DFT-r2SCAN gives Ca3Pt4Cd8 [Fm-3m] an enthalpy of formation of -0.57 eV/atom.